Calculated properties

At the a mean-field microkinetic model on RPBE//rev-vdW-DF2 (worse than guessing on published processes) level, the thermal ALD cycle MoCl5 / purge / CH3OH / purge for Mo on Mo(111) (doses: 10 Pa for 2 s then 100 Pa for 10 s, with 5 s purges) (remark: this model missed its lab check; saturation is unsure, as dense layers rebuild the surface; no growth of Mo, with solid MoCl2 favoured; that may be false, as this functional puts deposition too far uphill) shows a net Mo growth per cycle at 100 °C of 0.00 atoms/nm².